1. intermetallic ScZr2Al (I4/mmm, no. 139), (100) slab: r²SCAN work function φ 3.59 eV
2. ZrSn3O8 (Pmmm): r²SCAN formation energy -2.32 eV/atom
3. NbCF (P4/mmm, no. 123): r²SCAN total magnetic moment per atom 0.00 μB per atom
4. CuAlF6 (P21/c), (011) surface: r²SCAN+rVV10 χ (semilocal DFT) 9.23 eV, ionisation potential from a semi-local functional 11.23 eV
5. HgB4As4S (I-4, no. 82): r²SCAN+rVV10 shear elastic modulus 83 GPa, Young's modulus E 197 GPa
6. Mg2TeS (Pna21): HSE06 calculated smallest direct band-gap energy E_g,dir 3.68 eV, calculated band gap including spin-orbit coupling 3.49 eV
7. Y23Fe8SbO48 (P1, no. 1), (010) slab, slab: large: the study of adsorption in HSE06+D4 (starting from r²SCAN's structures) (remark: on one of two sides that nearly tie) hydrogen adsorption energy E_ads at the HSE06-D4 level -0.30 eV
8. Sr2Pa2O7 (Fd-3m): r²SCAN formation energy -3.66 eV/atom
9. B2 CoAl (Pm-3m): r²SCAN density 6.27 g/cc, cohesive energy (E_coh) 4.70 eV/atom, D(E_F) 0.182 per eV per atom [measured: density 6.07 g/cm³ (pycnometric)]
10. Rb4Sr2Ta3NbO14 (Amm2): r²SCAN density 6.33 g/cc, signed distance to the hull of all other phases (positive above) 0 meV/atom, cohesive energy (E_coh) 6.15 eV/atom
11. Hf10Ta6C15 (Im-3m): PBEsol formation energy -0.90 eV/atom
12. intermetallic Ba2Ru3Ga8 (C2/m, no. 12): r²SCAN atomic volume 21.2 Å³ per atom
13. K2MgSe2 (Ibam), (100) surface: r²SCAN+rVV10 surface formation energy 0.42 J m⁻²
14. Ca5MgCd4O10 (C2/m): r²SCAN+rVV10 formation energy -2.45 eV/atom
15. Na4Zn3S5 (sodium zinc sulfide) (Pnma, no. 62), substitutional phosphorus impurity at the sulfur site: the study of a defect (r²SCAN, against HSE06's band edges) defect formation enthalpy at mid-gap E_F under the growth conditions most favourable to the defect 0.79 eV, acceptor-related emission peak energy 1.31 eV, classical carrier capture barrier ΔE_b 0.69 eV
16. GaTi2VO8 (P2/c): r²SCAN+rVV10 atomic volume 9.9 Å³ per atom